{"compound": "Nb3W", "space_group": "Pm-3n", "method": "optB88-vdW", "V/N [Å^3/atom]": 17.8}